First-principles data

According to r2SCAN+rVV10, the (001) surface of Sr4AcAsSe4 (I4/mmm) has a surface energy γ of 0.52 J/m2.

According to r2SCAN+rVV10, the Mg4Se3S(331) surface (P-43m) has a surface energy γ of 0.82 J/m2.

According to r2SCAN+rVV10, the La5Zn3P3O5Br2(0001) surface (R-3m) has a surface energy γ of 0.11 J/m2.

At the DFT (r2SCAN) level, the KBaScMoO6(11-20) surface (P63mc) shows a surface energy γ of 0.62 J/m2.

According to DFT (r2SCAN), the CuTaO3(120) surface (Pnma) has a surface energy γ of 0.63 J/m2.

At the DFT (r2SCAN) level, the (001) surface of Pb2As2O7 (C2) shows a surface energy γ of 0.27 J/m2.

At the DFT (r2SCAN) level, the TaNbSn(001) surface (P4/nmm) shows a surface energy γ of 0.79 J/m2.

At the DFT (PBEsol) level, the (111) surface of LiPt4CuZnAl (P4/mmm) shows a surface energy γ of 1.88 J/m2.

At the DFT (r2SCAN) level, the Y7ScO12(111) surface (C2/c) shows a surface energy γ of 1.07 J/m2.

At the DFT (r2SCAN) level, the Rh3In5GaTe(311) surface (Fmm2) shows a surface energy γ of 0.93 J/m2.

At the DFT (r2SCAN) level, the Hf3Pt3CuInSn2(031) surface (Imm2) shows a surface energy γ of 1.63 J/m2.

At the DFT (r2SCAN) level, the AcOsGe3(110) surface (Pm-3n) shows a surface energy γ of 1.01 J/m2.

According to DFT (r2SCAN), the Ti4NbOs(10-1) surface (C2/m) has a surface energy γ of 2.12 J/m2.

According to DFT (r2SCAN), the LiFe2Ir4Ga(113) surface (P4/mmm) has a surface energy γ of 2.37 J/m2.

According to r2SCAN+rVV10, the OsAlSb(110) surface (Cmce) has a surface energy γ of 1.09 J/m2.

At the r2SCAN+rVV10 level, the BaHgS2(100) surface (Pa-3) shows a surface energy γ of 0.45 J/m2.

At the DFT (r2SCAN) level, the (110) surface of NaSbSe2 (Fd-3m) shows a surface energy γ of 0.21 J/m2.

According to DFT (r2SCAN), the Cr3N4(10-13) surface (P-6m2) has a surface energy γ of 1.89 J/m2.

At the r2SCAN+rVV10 level, the (10-1) surface of NaSiSe2 (P-1) shows a surface energy γ of 0.39 J/m2.

At the DFT (r2SCAN) level, the Y4Fe2O9(11-1) surface (P21/c) shows a surface energy γ of 1.16 J/m2.

At the DFT (r2SCAN) level, the (10-14) surface of LiNbO3-type ZnTiO3 (R3c) shows a surface energy γ of 1.26 J/m2.

According to DFT (r2SCAN), the (201) surface of B20 FeGe (P213) has a surface energy γ of 1.15 J/m2.

At the r2SCAN+rVV10 level, the Rb2VSe3(001) surface (Cmcm) shows a surface energy γ of 0.29 J/m2.

At the DFT (r2SCAN) level, the V5Mn4Fe2(112) surface (I4/mmm) shows a surface energy γ of 2.48 J/m2.

At the DFT (r2SCAN) level, a (110) slab of Sc7TiV7O28(CO4) (Fmm2) shows a surface energy γ of 0.81 J/m2.

At the DFT (r2SCAN) level, the Ca5O4Te(001) surface (P21/m) shows a surface energy γ of 0.36 J/m2.

According to DFT (PBEsol), the ZrPt5Al(100) surface (C2/m) has a surface energy γ of 2.20 J/m2.

At the DFT (r2SCAN) level, the MgWO4(100) surface (P-43m) shows a surface energy γ of 0.79 J/m2.

According to DFT (r2SCAN), the Ni13OsZn6Ga4(04-1) surface (P1) (non-spin-polarized) has a surface energy γ of 1.70 J/m2.

According to DFT (r2SCAN), the (011) surface of Ni13Pd4PtIn6N4 (Pmm2) (no spin) has a surface energy γ of 1.43 J/m2.

At the DFT (r2SCAN) level, the YZrOs4(10-10) surface (P63mc) shows a surface energy γ of 2.52 J/m2.

At the DFT (r2SCAN) level, the YIrZn(011) surface (Cmcm) shows a surface energy γ of 1.33 J/m2.